Computed values

compound; symmetry; method; distance to the next valence band [eV]
Na4ZnO3; Cc; r2SCAN; 0.00
monoclinic GaInS₂; C2/c, No. 15; r2SCAN+rVV10; 1.57
BaAg2SiSe3S; Cm; r2SCAN+rVV10; 1.29
trigonal Cs₃ICl₂; P3̄m1, No. 164; r2SCAN+rVV10; 0.00
triclinic NH₄(C₂HO₄)(C₂H₂O₄)·2H₂O; P1̄, No. 2; r2SCAN+rVV10; 0.00
tetragonal AuLi₃O₃; P4₂/mnm, No. 136; r2SCAN; 0.12
Tl2BaSn2S4; C2/m; r2SCAN+rVV10; 1.26
trigonal PaTlTeO₆; P3̄1c, No. 163; r2SCAN; 0.45
hexagonal K₃Se₂S; P6̄2m, No. 189; r2SCAN+rVV10; 0.00
orthorhombic SnMgBa₂Se₅; Cmc2₁, No. 36; r2SCAN+rVV10; 0.00
B6As; R-3m; r2SCAN; 0.00
Ba2GeSe5; P21/c; r2SCAN+rVV10; 0.00
monoclinic Y₂NdNa₃S₆; C2/m, No. 12; r2SCAN; 0.00
C21H23NO5S; P1; r2SCAN+rVV10; 0.04
tetragonal KFr₄F₅; I4/m, No. 87; r2SCAN; 0.00
trigonal ZnHg₂Rb₃F₉; P3̄m1, No. 164; r2SCAN; 0.00
rocksalt RbBr; Fm3̄m, No. 225; r2SCAN+rVV10; 0.00
cubic Pb₂Ca₆NH; Fm3̄m, No. 225; r2SCAN; 0.00
monoclinic AcLa₂K₃Te₆; C2/m, No. 12; r2SCAN+rVV10; 0.00
orthorhombic RhAgF₄; Cmmm, No. 65; r2SCAN; 0.21
orthorhombic TaMgBaN₃; Cmcm, No. 63; r2SCAN; 0.00
tetragonal PdBaF₄; I4/mcm, No. 140; r2SCAN; 0.00
triclinic Ga₃ZnON₃; P1, No. 1; r2SCAN; 0.00
triclinic C₇H₇N₃O₆; P1̄, No. 2; r2SCAN+rVV10; 0.00